{"compound": "gallium(III) nitride", "system": "complex formed by a Mn dopant on a Ga site and a Mg dopant on a Ga site, charge 0, spin 3/2, about Cs symmetry, nucleus: Ga with 4 N at 1.93 to 2.01 Å, 3.18 Å from the atom with the most spin", "method": "r2SCAN on HSE06 geometries", "⁶⁹Ga nuclear quadrupole coupling eQV_zz/h [MHz]": 18.1, "integrated spin magnetization in the atom's Voronoi volume [electrons]": 0.006}
{"compound": "rutile GeO2", "space_group": "P42/mnm", "system": "Ga on Ge's site next to Si on Ge's site, charge +1, spin 1, about Cs symmetry, nucleus: Ga with 6 O at 1.87 to 2.10 Å, part of the defect, 2.1 Å from the atom with the most spin", "method": "HSE06", "⁶⁹Ga nuclear quadrupole coupling eQV_zz/h [MHz]": 26.5, "asymmetry of the EFG tensor": 0.23, "integrated spin magnetization in the atom's Voronoi volume [electrons]": -0.011, "s-projected spin magnetization within the atom's PAW sphere [electrons]": -0.004, "p contribution to the site's PAW-sphere spin magnetisation [electrons]": -0.009, "d-projected spin magnetization within the atom's PAW sphere [electrons]": -0.003}
{"compound": "beta-Ga2O3", "space_group": "C2/m", "system": "F on O's site next to Fe on Ga's site, charge 0, spin 2, on the O site with 3 Ga at a mean 1.91 Å and the Ga site with 6 O at a mean 2.00 Å, about C1 symmetry, nucleus: Ga with 4 O at 1.82 to 1.87 Å, 3.3 Å from the atom with the most spin", "method": "PBEsol on HSE06 geometries", "⁶⁹Ga nuclear quadrupole coupling eQV_zz/h [MHz]": 17.5, "integrated spin magnetization in the atom's Voronoi volume [electrons]": 0.006}
{"compound": "InGaZnO4", "space_group": "P2/m", "system": "W on In's site next to interstitial F, Ga and Zn ordered in rows, charge +1, spin 1/2, on the In site with 6 O at a mean 2.19 Å, about Cs symmetry, nucleus: Ga with 5 O at 1.86 to 2.09 Å, 3.64 Å from the atom with the most spin", "method": "r2SCAN on HSE06 geometries", "remark": "sensitive to the k-mesh", "⁶⁹Ga nuclear quadrupole coupling eQV_zz/h [MHz]": 22.0, "integrated spin magnetization in the atom's Voronoi volume [electrons]": 0.002}